formula; symmetry; case; functional; remark; isotropic ¹¹⁵In hyperfine coupling a [MHz]; axial ¹¹⁵In hyperfine coupling b (A∥ = a + 2b) [MHz]
bixbyite indium oxide; No. 206; vacancy on the oxygen sublattice (VO), charge +1, spin 1/2, about C1 symmetry, nucleus: In with 6 O at 2.13 to 2.22 Å, 6.74 Å from the atom with the most spin; PBEsol on HSE06 geometries; "probably depends on the cell's size; the isotropic part lacks core polarization"; 181; 1.06
IGZO; No. 10; selenium substitutional on oxygen (SeO), Ga and Zn ordered in rows, charge +1, spin 1/2, on the O site with 2 Ga and 2 Zn at a mean 2.03 Å, about Cs symmetry, nucleus: In with 6 O at 2.12 to 2.27 Å, 3.44 Å from the atom with the most spin; r2SCAN on HSE06 geometries; "this charge is never the stable one; the isotropic part lacks core polarization"; -27.7; -0.59